Calculated properties

Task: estimate the PBEsol ΔSCF on r2SCAN+rVV10 geometries result for a C atom (in a molecule with no bond to the surface; bonded to 2 H and 2 C; one of 2 alike) of intact adsorbed 3-hexyne on silanol-terminated SiO2 (α-cristobalite, (101) face) with 4.9 single ≡Si–OH sites per nm² (coverage 0.61 × 10¹⁴ cm⁻²) (remark: not checked against measurements).
Answer: core-level C 1s binding-energy shift (relative to C bonded to 2 H and 2 C in gaseous hexyne) -0.36 eV

Task: estimate the RPBE ΔSCF on r2SCAN+rVV10 geometries result for a C atom (bonded to 3 C and Pt) of intact adsorbed Pt(MeCp)Me3 on adsorbate-free Ru (0001) facet (coverage 0.99 × 10¹⁴ cm⁻²) (remark: not checked against measurements; partly dissociated, with a bond stretched by over 18%; at best metastable, as a reacted form is lower).
Answer: core-level C 1s binding-energy shift (relative to C bonded to 3 C and Pt in gaseous Pt(MeCp)Me3, after adding the adsorbate-free surface's work function) -1.13 eV

Task: estimate the PBEsol ΔSCF on r2SCAN+rVV10 geometries result for a C atom (in C3H9Si; bonded to 3 H and Si; one of 3 alike) of the adsorbed product of the step O-H* + SiMe3(NMe2) → O-SiMe3* + HNMe2 on Si3N4(0001) (β phase, OH: 6.0 nm⁻², NH: 6.0 nm⁻²) (coverage 0.67 × 10¹⁴ cm⁻²) (remark: not checked against measurements; the surface is metastable, as it has a lower form; the product may have lower forms).
Answer: C 1s core-level shift (CLS) from the C site with 3 H and one Si as nearest neighbors in an isolated DMATMS molecule -0.09 eV

Q: What does HSE06 ΔSCF on r2SCAN+rVV10 geometries give for a C atom (in C6H7; bonded to 3 H and C) of reacted Pt(MeCp)Me3 (split into C8H13Pt (on Si) and CH3 (on Si)) on clean Si(100)-p(2×2) surface with asymmetric dimers (coverage 0.85 × 10¹⁴ cm⁻²) (remark: not checked against measurements; other products may be lower)?
A: The core-level C 1s binding-energy shift (relative to C bonded to 3 H and C in gaseous Pt(MeCp)Me3) is -0.71 eV.

Q: What does HSE06 ΔSCF on r2SCAN+rVV10 geometries give for a C atom (bonded to H, O and 2 C; one of 4 alike) of intact adsorbed Ti(OiPr)4 on clean α-Al2O3(0001) (coverage 0.73 × 10¹⁴ cm⁻²) (remark: not checked against measurements)?
A: The core-level C 1s binding-energy shift (relative to C bonded to H, O and 2 C in gaseous Ti(OiPr)4) is -0.29 eV.

Q: What does RPBE ΔSCF on r2SCAN+rVV10 geometries give for a C atom (bonded to H, 2 C and Mo, and to 2 Mo of the surface) of intact adsorbed Mo(C6H6)2 on adsorbate-free Mo (110) facet (coverage 0.89 × 10¹⁴ cm⁻²) (remark: not checked against measurements; partly dissociated, with a bond stretched by over 18%; at best metastable, as a reacted form is lower)?
A: The core-level C 1s binding-energy shift (relative to C bonded to H, 2 C and Mo in gaseous Mo(C6H6)2, after adding the adsorbate-free surface's work function) is -0.51 eV.

Task: estimate the RPBE ΔSCF on r2SCAN+rVV10 geometries result for a C atom (in C5MoO5; bonded to O, and to O and Ir of the surface) of reacted Mo(CO)6 (split into C5MoO5 (on Ir and O) and CO (on Ir)) on Ir(111) slab with a p(2×2) array of O adatoms in threefold fcc positions (¼ monolayer) (coverage 0.98 × 10¹⁴ cm⁻²) (remark: not checked against measurements; other products may be lower).
Answer: C 1s core-level shift (work function of the adsorbate-free surface added) with respect to C bound to O and Mo in gaseous molybdenum hexacarbonyl -0.99 eV

Task: estimate the PBEsol ΔSCF on HSE06 geometries result for a C atom (bonded to 1 F at 1.43 Å and 3 Si at 1.89 to 1.91 Å; bonded to the added F; 0.7 Å into the 4H-SiC from the interface at the C face (000-1) of 4H-SiC) at a C dangling bond (backed by three Si) with added F (charge 0; at the interface at the C face (000-1) of 4H-SiC) in a stack of model 3 of the polar SiO2/4H-SiC interfaces (remark: atoms' shifts narrowly missed their lab check; one small model of the interface).
Answer: C 1s core-level shift relative to the mean binding energy inside defect-free 4H-SiC 2.07 eV, initial-state component of the C 1s binding-energy shift, referenced to the average peak position inside pristine 4H-SiC 1.72 eV and final-state contribution to the C 1s core-level shift relative to the mean line inside defect-free 4H-SiC 0.35 eV

Task: estimate the PBEsol ΔSCF on r2SCAN+rVV10 geometries result for a C atom (bonded to 2 H, C and Al; C-C 1.54 Å, C-Al 2.00 Å) of intact adsorbed AlEt3 on bare, unpassivated (-111) surface of the monoclinic polymorph of HfO2 (coverage 0.76 × 10¹⁴ cm⁻²) (remark: not checked against measurements).
Answer: C 1s BE shift from C bound to 2 H, C and Al in gas-phase TEAl -0.81 eV

Q: What does HSE06 ΔSCF on r2SCAN+rVV10 geometries give for a C atom (bonded to 3 H and O) of intact adsorbed MeOH on bare TiO2 anatase (101) surface (coverage 0.86 × 10¹⁴ cm⁻²) (remark: not checked against measurements)?
A: The C 1s BE shift referenced to C with 3 H and one O as bonded neighbours in methanol vapour is -0.12 eV.